When Al2CuPt (I-4m2) is calculated with r2SCAN, the D_calc is 9.481 g/cm³, the average nearest-neighbor distance ⟨dNN⟩ is 2.643 angstrom, the unit-cell edge length a is 3.737 angstrom, the length of lattice vector c is 7.840 angstrom and the average of the 12 shortest interatomic distances from the Cu site is 2.686 angstrom.
We ran r2SCAN on LiCdSb (P63mc) and found that its D_calc is 5.435 g/cm³, its average nearest-neighbor distance ⟨dNN⟩ is 2.877 angstrom, its unit-cell edge length a is 4.682 angstrom, its length of lattice vector c is 7.760 angstrom and its average of the 7 shortest interatomic distances from the Cd site is 3.061 angstrom.
We ran r2SCAN on CdAu2GeS2Se2 (C2) and found that its D_calc is 6.512 g/cm³, its average nearest-neighbor distance ⟨dNN⟩ is 2.367 angstrom, its unit-cell edge length a is 11.50 angstrom, its b-axis lattice constant is 6.632 angstrom, its length of lattice vector c is 6.476 angstrom and its interaxial angle β in the conventional cell is 124.2 °.
We ran PBEsol on SnBaTe2 (P4/mmm) and found that its D_calc is 5.722 g/cm³, its average nearest-neighbor distance ⟨dNN⟩ is 3.330 angstrom, its avg. distance from Sn to its 6 NNs is 3.335 angstrom and its avg. distance from Ba to its 6 NNs is 3.335 angstrom.
When TaTi3O7 (C2221) is calculated with PBEsol, the D_calc is 6.345 g/cm³, the average nearest-neighbor distance ⟨dNN⟩ is 1.976 angstrom, the unit-cell edge length a is 7.392 angstrom, the b-axis lattice constant is 9.905 angstrom, the length of lattice vector c is 6.241 angstrom and the Ti-site bond distance averaged over the first neighbor shell is 2.152 angstrom.
When BaInP (P3m1) is calculated with r2SCAN, the D_calc is 4.980 g/cm³, the average nearest-neighbor distance ⟨dNN⟩ is 2.904 angstrom, the unit-cell edge length a is 4.338 angstrom, the length of lattice vector c is 5.793 angstrom and the average of the 3 shortest interatomic distances from the Ba site is 3.156 angstrom.
We ran HSE06 on InScF6 (Fm-3m) and found that its D_calc is 3.329 g/cm³, its average nearest-neighbor distance ⟨dNN⟩ is 2.022 angstrom, its unit-cell edge length a is 8.174 angstrom and its average of the 6 shortest interatomic distances from the In site is 2.073 angstrom.
When ZnLuAsO (P4/nmm) is calculated with r2SCAN, the D_calc is 8.303 g/cm³, the average nearest-neighbor distance ⟨dNN⟩ is 2.368 angstrom, the unit-cell edge length a is 3.881 angstrom, the length of lattice vector c is 8.799 angstrom and the average of the 4 shortest interatomic distances from the Lu site is 2.206 angstrom.